Simulation summary

DFT-r2SCAN gives the (112) facet of tetragonal Sn₂Nb₁₅Mg₃ (P4̄m2, #115) a surface energy of 2.01 J/m2.
r2SCAN+rVV10 gives tetragonal Sr₂Li₃NaS₄ (P4/nmm, #129) a volume per atom of 20.8 Å³ per atom.